- Pd atom occupying an Ru site in amorphous Ru70Ta30, avg. over sites: DFT (r2SCAN) (remark: this method missed its lab check; a learned potential made the glass; sites were chosen for an easy hop of the host's atom) activation energy of the vacancy hop relative to Ru's own (barrier difference less binding) -0.52 eV
- Re atom occupying an Ru site in amorphous Ru72B28, avg. over sites: DFT (r2SCAN) (remark: this method missed its lab check; a learned potential made the glass; sites were chosen for an easy hop of the host's atom) activation energy of the vacancy hop relative to Ru's own (barrier difference less binding) 0.24 eV